{"compound": "WAl", "space_group": "P-6m2, #187", "system": "on the lattice of TiAl", "method": "LDA (VWN)", "density of states within about 0.2 eV of the Fermi level [states/eV per atom]": 0.657, "mean Fermi velocity [10⁵ m/s]": 5.986}